DFT results

tetragonal SrRu2GeAs in I4mm | PET-OMAD-S (machine-learned potential) | E_f -0.60 eV atom⁻¹
CsCl-type iron monosilicide | DFT-r2SCAN (remark: doubtful) | E_f -0.27 eV atom⁻¹; vs experiment: FeSi (P213): formation enthalpy -76.9 kJ/mol (298 K)
monoclinic ZnCdW2Se8 in P2 | DFT-r2SCAN | E_f -0.25 eV atom⁻¹
PbSbO2Cl in Cmcm | MACE-MPA-0 (machine-learned potential) | E_f -1.46 eV atom⁻¹
SrNbNO2 in I4cm | DFT (LDA) (remark: doubtful: it includes the strain energy of another functional's geometry) | E_f -2.66 eV atom⁻¹
tetragonal K10PdPtAg2O4 in I4/mmm | SevenNet-0 (machine-learned potential) | E_f -0.77 eV atom⁻¹
orthorhombic zirconium orthosilicate in Pmn21 | DFT-PBEsol | E_f -2.87 eV atom⁻¹; vs experiment: ZrSiO4 (phase not stated): formation enthalpy -2036 kJ/mol, or -3.517 eV/atom (298 K)
rhombohedral Sc6ReO12 in R-3 | DFT-PBEsol | E_f -3.21 eV atom⁻¹